Calculated properties

| crystal | space group | theory | interband imaginary permittivity ε″ at 3 eV | interband imaginary permittivity ε″ at 5 eV |
|---|---|---|---|---|
| Ti3MoIr2 | Cmmm | r2SCAN | 19 | 14 |